{"formula": "diamond cubic Si", "sg": "Fd-3m, no. 227", "case": "vanadium at a substitutional site, charge 0, spin 1/2, about D2d symmetry, nucleus: V with 4 Si at 2.45 to 2.46 Å, part of the defect and with the most spin", "xc": "r2SCAN on HSE06 geometries", "remark": "transition-metal guests' couplings missed their lab check; the ground state is unsure; sensitive to the k-mesh; the orbital term is left out, and may be large", "A_iso(⁵¹V) [MHz]": 69.5, "axial anisotropy (A_∥ − A_iso)/2 of the ⁵¹V hyperfine tensor [MHz]": -59.5}